[HSE06] trigonal ZnTiWO₆ (P3): static dielectric constant κ = 30.3
[r2SCAN] LaScTe2 (R-3m): plasma frequency anisotropy ωp,mid/ωp,max along the principal axes = 0.93, solar absorption efficiency of a flat surface = 52 %, visible light transmission (VLT) at 10 nm film thickness = 77 %, −ε1/ε2 at 633 nm = 0.00, spectral reflectance at 633 nm = 25 %, ΔR between polarizations at 633 nm = 2 points
[r2SCAN+U] rhombohedral Ba₂CoB₆O₁₂ (R-3) (remark: the magnetic order is undecided): max. atomic moment = 2.67 Bohr magnetons, magnetization = 0.15 T, energy of the lowest non-ferromagnetic order relative to the ferromagnetic state = 0.0 meV per magnetic atom
[r2SCAN] tetragonal TaMo₂ (P4/mmm): E_form = -0.16 eV per atom
[r2SCAN] trigonal Mg₆Cd₂SeS₇(01-11) surface (P3m1) (remark: may be polar): surface energy γ = 0.65 J m-2
[r2SCAN+U] rhombohedral nickel(III) sulfate (R-3): volume = 12.3 Å³ per atom
[r2SCAN] Ac2Ti2O7 (Imma): E_form = -3.49 eV per atom
[r2SCAN] cubic NbMo₂Al (Fm-3m): E_form = -0.05 eV per atom
[PBEsol] β-Ta₃Ge(100) surface: surface energy γ = 2.70 J m-2
[r2SCAN] hexagonal Fe₃AlSn₂ (P6/mmm): max. atomic moment = 2.43 Bohr magnetons, magnetization = 0.00 T, absolute DOS spin polarization at EF = 0.00 %, energy of the lowest non-ferromagnetic order relative to the ferromagnetic state = -12 meV per magnetic atom
[r2SCAN+rVV10] monoclinic La₄GeI₅ (C2/m): mean imaginary relative permittivity ε″ due to interband transitions in the 800–2500 nm range = 7.1, ⟨σ_abs⟩/V over the 700–1350 nm band for a small sphere in H₂O = 14.2 μm² per μm³, ⟨σ_abs⟩/V over the 400–700 nm band for a small sphere in H₂O = 12.5 μm² per μm³
[r2SCAN] Fe2Co (C2/m): calculated bandgap energy = 0.00 eV
[Boltzmann equation in PET-MAD, on a structure that the potential relaxed and DFT didn't] GaSi2PO2N4 (P1), temperature: 300: off-diagonal fraction κOD/κL at 300 K (phonon Boltzmann transport, MLFF) = 0.38 %, 4-phonon scattering normalised by total scattering for heat-transporting modes at 300 K (phonon Boltzmann equation, MLFF) = 6.1 %, cutoff MFP giving half of the total lattice thermal conductivity at 300 K by the BTE with a machine-learned force field = 153.8 nm, κL along a at 300 K (MLIP, BTE) = 33.74 W/m-K, phononic thermal conductivity κph parallel to the crystallographic b axis at 300 K from the BTE with a machine learning potential (MLP) = 27.46 W/m-K, lattice contribution to the c-axis thermal conductivity at 300 K from Boltzmann transport theory with a machine learning potential (MLP) = 32.55 W/m-K
[HSEsol] cubic aluminum antimonide (F-43m): high-frequency dielectric constant ε∞ = 9.98, lowest Γ-point optical vibrational wavenumber = 323 cm⁻¹, max. Gamma-point phonon frequency (incl. LO/TO splitting) = 343 cm⁻¹ [expt.: electronic permittivity = 9.9]
[r2SCAN] ilmenite-type CuVO₃ (R-3): κL along the highest-κ direction at 300 K (r2SCAN, BTE) = 4.63 W/m-K
[r2SCAN] ZnAs2 (Pna21): volumetric mass density = 5.11 g/cc, energy relative to the most stable decomposition products = 6 meV atom⁻¹, cohesive energy per atom = 2.62 eV per atom [expt.: ZnAs2 (monoclinic, P21/c): density = 4.94 g/cm³]